First-principles data

Task: estimate the BLYP+D3 result for sulfur replacing arsenic (S(As)) (site 2 of 2) in ordered GaP₀.₅As₀.₅ (#160) (1/8 substitution) (remark: doubtful: it includes the strain energy of another functional's geometry).
Answer: energy of substitution -0.08 eV

Q: What does DFT-LDA give for the (11-20) surface of In2Ga2AlP5 (R3m) (6.0 Å film) (remark: doubtful: it includes the strain energy of another functional's geometry)?
A: The surface formation energy is 0.92 J m⁻².

Task: estimate the DFT (PBE) result for a neutral gallium vacancy defect (Vac(Ga)) (site 4 of 4) in As3 Ga4 In2 N3 (#156) (pure-element reservoirs, 36-atom supercell).
Answer: ΔEf 1.86 eV

Task: estimate the DFT-LDA result for a neutral N vacancy (site 3 of 3) in Hf2Zr3N5 (C2/m) (30-atom cell).
Answer: near-Fermi-level density of states (DOS, window half-width ≈ 0.4 eV) 0.337 states/eV per atom

Q: What does EAM (force field) give for Cu2 Ni1 Pt1 (#8)?
A: The lowest Γ-point phonon frequency excluding acoustic modes (imaginary reported as negative) is 100.7 1/cm.

Q: What does PBE+D3(BJ) give for a neutral Ti-on-Mo antisite in TiMoS2Se2 (P3m1) (24-atom cell, from the pure elements)?
A: The ΔEf is -0.40 eV.

Task: estimate the DFT (PBEsol) result for the C3 Mo2 W1 (010) surface (#8) (thickness t = 5.8 Å).
Answer: near-Fermi-level density of states (DOS, window half-width ≈ 0.2 eV) 0.525 states/eV per atom

Q: What does r2SCAN meta-GGA give for Al1 Cs1 S2 (#15)?
A: The B0 is 17 GPa.